Simulation summary

| Crystal | Space group | System | Theory | Remark | Substitutional energy [eV] |
|---|---|---|---|---|---|
| V3S4 (trivanadium tetrasulfide) | P63/m | Sn_V center, substituted fraction x = 1/12 | PET-MAD-S 1.6 (machine-learned potential) | - | 4.01 |
| MoCr4Pt | F-43m | Fe substituting for Cr, 1 in 16 | BEEF-vdW | doubtful | -0.08 |
| BaIr2In9 | P6/mmm | Co_Ir center, substituted fraction x = 1/4 | GGA-PBEsol | - | 0.51 |
| TaNbAsP | Cc | Pb_As center (site 1 of 2), substituted fraction x = 1/8 | HSE06 | - | 3.61 |
| TiV3O8 | P1 | Ta_V center (site 1 of 3), substituted fraction x = 1/9 | GGA-PBEsol | doubtful: it relaxed to a cell whose proportions differ from the given one's by over 8% | -1.59 |
| Hf3Zr5N8 | P-1 | S substituting for N (site 2 of 4), 1 in 16 | GGA-PBEsol | - | 2.47 |
| Hf5Zr3C8 | P3m1 | W substituting for Zr (site 2 of 3), 1 in 9 | r²SCAN | - | 2.15 |
| Pb8Sn2Se5Te5 | P1 | Sb_Te center (site 2 of 5), substituted fraction x = 1/10 | PET-MAD-S 1.6 (machine-learned potential) | - | 0.94 |
| Au4In3Sn3 | P3m1 | Ag_Au center (site 1 of 4), substituted fraction x = 1/12 | PET-MAD-S 1.6 (machine-learned potential) | - | 0.61 |
| Cd2Hg2Zn3Te7 | Cm | Bi_Te center (site 2 of 7), substituted fraction x = 1/21 | r²SCAN+D3(BJ) | doubtful: it includes the strain energy of another functional's geometry | 1.85 |
| Ta5NbRh2 | P-4m2 | W substituting for Nb, 1 in 4 | r²SCAN | - | 0.52 |
| β1-Cu3Al | Fm-3m | Zr substituting for Al, 1 in 8 | r²SCAN | - | 1.35 |
| delafossite copper indium oxide | R-3m | Ir_Cu center, substituted fraction x = 1/13 | r²SCAN+D3(BJ)-ATM | - | 2.68 |
| InAl2BP4 | R3m | Ga_Al center (site 1 of 2), substituted fraction x = 1/8 | GGA-PBEsol | - | 0.37 |
| Ni5Sb2 | P-1 | Bi substituting for Sb (10-fold site), 1 in 8 | r²SCAN | - | 1.15 |
| orthorhombic MnAl6 | - | In_Al center (site 1 of 3), substituted fraction x = 1/24 | HSE06 | - | 0.98 |
| MgZn3S2Te2 | Pm | P_S center (next to 1 Mg and 3 Zn), substituted fraction x = 1/8 | r²SCAN+SOC | doubtful: it includes the strain energy of another functional's geometry | 2.04 |
| Ga2Te5 | I4/m | Hg substituting for Ga, 1 in 16 | r²SCAN | - | 1.45 |
| CaAg2Zn2 | I4/mmm | Au_Ag center, substituted fraction x = 1/10 | HSE06 | doubtful: it includes the strain energy of another functional's geometry | -0.62 |
| BaCaCdAs2 | Cmc21 | La_Ba center, substituted fraction x = 1/6 | r²SCAN+SOC | doubtful: it includes the strain energy of another functional's geometry | 0.65 |
| Ni2Ag2In5Bi | P3m1 | Ga_In center (6-fold site), substituted fraction x = 1/15 | GGA-PBEsol | - | -0.22 |
| Hf2TiN3 | P21/m | O_N center (next to 5 Hf and 1 Ti), substituted fraction x = 1/12 | GGA-PBEsol | - | -1.07 |
| Pt3AgCu2Al2 | Pmmm | Pd_Cu center, substituted fraction x = 1/8 | r²SCAN+SOC | doubtful: it includes the strain energy of another functional's geometry | -0.32 |
| CoPtZn2 | Fm-3m | Ga substituting for Zn, 1 in 16 | LDA | doubtful: it includes the strain energy of another functional's geometry | -0.52 |